{"compound": "CsNa2CuS2(100)", "space_group": "I4/mmm", "system": "7.4 Å thick layer", "method": "DFT-PBEsol", "remark": "doubtful: the cells may differ in a second way, such as a distortion that only some of them made, so their differences needn't come from the stated change", "VBM depth below vacuum [eV]": 3.65}
{"compound": "Hg2Ge2P3As", "space_group": "C2", "method": "hybrid DFT (HSE06)", "calculated energy gap [eV]": 0.60}
{"compound": "HfNbAu(100)", "space_group": "P4/nmm", "system": "8.5 Å thick layer", "method": "DFT-PBEsol", "surface energy σ [J m-2]": 2.25}
{"compound": "Li2CuSn2", "space_group": "I4_1/amd", "method": "r²SCAN+SOC", "formation enthalpy [eV atom⁻¹]": -0.32}
{"compound": "CoNiSi(001)", "space_group": "Pnma", "system": "3.5 Å thick layer", "method": "hybrid DFT (HSE06)", "magnetization M [μB/atom]": 0.86}
{"compound": "TaPt2Ni", "space_group": "Pmmn", "system": "Ti substituting for Ta, 1 in 8", "method": "BEEF-vdW", "DOS near E_F (about ±0.4 eV) [states/eV per atom]": 0.562}
{"compound": "Fe11Si5", "space_group": "Pm-3m", "system": "Sn substitutional on Fe (Sn_Fe) (next to 8 Fe), 9.09% Sn doping", "method": "MS2", "DOS near E_F (about ±0.4 eV) [states/eV per atom]": 0.313, "DOS spin polarization near E_F [%]": 71.34, "net spin magnetisation per cell [μ_B]": 8.021, "largest local spin magnetic moment μ_spin [μ_B]": 2.807}
{"compound": "HfIr3B4", "space_group": "P-3", "system": "neutral vacant Ir site (Va_Ir), calculated in a cell of 48 atoms", "method": "DFT (r2SCAN)", "mean radial displacement of the defect's first coordination shell (positive outward) [Å]": -0.191, "displacement d_max of the most displaced host atom [Å]": 0.930}
{"compound": "Ti5As2S(010)", "space_group": "Pbam", "system": "15.1 Å thick layer", "method": "rMS-RPBEl", "remark": "doubtful: it includes the strain energy of another functional's geometry", "surface energy σ [J m-2]": 1.93}
{"compound": "CdSnZnO3(010)", "space_group": "P2_1/m", "system": "8.8 Å thick layer", "method": "PBEsol+U", "remark": "doubtful: it includes the strain energy of another functional's geometry", "surface energy σ [J m-2]": 0.64}
{"compound": "Co2Pt4Ni3", "space_group": "C2/m", "method": "DFT-PBEsol", "formation enthalpy [eV atom⁻¹]": -0.08}
{"compound": "Ca2CoPt3Si4", "space_group": "P-4m2", "system": "neutral Ca self-interstitial (Ca_i), calculated in a cell of 30 atoms", "method": "DFT (r2SCAN)", "remark": "doubtful", "net spin magnetisation per cell [μ_B]": 1.354}